1. SrGe (P212121), (100) surface: r2SCAN surface energy 0.59 J/m²
2. Ti2NbWC4(10-10) surface (P63/mmc, No. 194): r2SCAN surface energy 2.34 J/m²
3. Mg16Se13S3(11-20) surface (P63/mmc, No. 194): r2SCAN surface energy 0.69 J/m²
4. MgZn3O4 (P-43m), (100) surface: r2SCAN surface energy 1.87 J/m²
5. PdSe (P42/m), (110) surface: r2SCAN surface energy 0.76 J/m²
6. KSnCl3(111) surface (Pna21, No. 33): r2SCAN+rVV10 (remark: perhaps lowered by a distortion) surface energy 0.22 J/m²
7. Zn2GaO2N(110) surface (Cmc21, No. 36): r2SCAN surface energy 1.43 J/m²
8. CoZn3(001) surface (I4/mmm, No. 139): r2SCAN+rVV10 surface energy 1.82 J/m²
9. Ba6ZrO8(111) surface (Fm-3m, No. 225): r2SCAN surface energy 0.67 J/m²
10. Ba4Sc3O8(103) surface (I4/mmm, No. 139): r2SCAN (remark: may be polar) surface energy 0.72 J/m²
11. Y2ThNi2(20-1) surface (C2/m, No. 12): r2SCAN surface energy 1.13 J/m²
12. InAl3P4(110) surface (Pmc21, No. 26): r2SCAN surface energy 0.98 J/m²
13. Pd4Al (I4/m), (121) surface: r2SCAN surface energy 1.45 J/m²
14. LaZn3As3 (P-3m1), (0001) surface: r2SCAN surface energy 0.17 J/m²
15. Ag2BeSiSe4(101) surface (I-4, No. 82): r2SCAN surface energy 0.36 J/m²
16. Hf3Sn(30-31) surface (P63/mmc, No. 194): PBEsol surface energy 1.73 J/m²
17. double perovskite Ca3TeO6(11-3) surface: r2SCAN surface energy 1.34 J/m²
18. perovskite BiRhO3(201) surface: r2SCAN surface energy 1.04 J/m²
19. aktashite (Cu6Hg3As4S12), (11-20) slab: r2SCAN (remark: may be polar) surface energy 0.33 J/m²
20. Sr3Ir2O9(01-12) surface (R-3c, No. 167): r2SCAN surface energy 0.50 J/m²
21. RhGeP(100) surface (Pmn21, No. 31): r2SCAN surface energy 1.36 J/m²
22. La4Zn3O4TeSe2S2(001) surface (I-4m2, No. 119): r2SCAN surface energy 0.54 J/m²
23. Cu17AlP9(411) surface (I-4m2, No. 119): r2SCAN surface energy 0.84 J/m²
24. Ru2Ir3B3(10-11) surface (P3m1, No. 156): r2SCAN surface energy 2.33 J/m²